DFT results

Cs4NaLiCo2F12 (R3m) was studied in MACE-MPA-0 (machine-learned potential) (remark: doubtful: the cell and its end members may not have kept one structure), where its formation energy referenced to the R-3m phases of Cs2NaCoF6 and Cs2LiCoF6 equals 0.032 meV atom⁻¹.